First-principles data

1. amorphous La71Ti15Y14 oxide: r²SCAN+rVV10 (remark: a learned potential made the glass; this method failed its lab check; its conductivities tend to be low) κ_AF at 600 K 0.846 W/mK
2. amorphous Si74C20N6 (at.%, 2.515 g/cc): r²SCAN+rVV10 (remark: a learned potential made the glass; this method failed its lab check; its conductivities tend to be low) κ_AF at 100 K 0.397 W/mK, κ_AF at 150 K 0.565 W/mK, κ_AF at 200 K 0.669 W/mK, κ_AF at 250 K 0.734 W/mK, κ_AF at 400 K 0.824 W/mK, κ_AF at 500 K 0.849 W/mK